{"formula": "GaAs (F-43m) with 6.25% of the Ga atoms replaced by Zr (1.4×10²¹ cm⁻³)", "case": "neutral dopants in a periodic supercell, undoped r2SCAN lattice parameters, without SOC", "xc": "TASK on r2SCAN geometries", "remark": "not checked against measurements", "mean energy of the lowest minority-spin Zr d level in the conduction band (above the valence band edge) [eV]": 2.73, "bottom of the lowest minority-spin Zr d level in the conduction band (above the valence band edge) [eV]": 2.21, "top of the lowest minority-spin Zr d level in the conduction band (above the valence band edge) [eV]": 3.60, "filling of the lowest minority-spin Zr d level in the conduction band [%]": 0.0, "share on Zr of the lowest minority-spin Zr d level in the conduction band [%]": 42}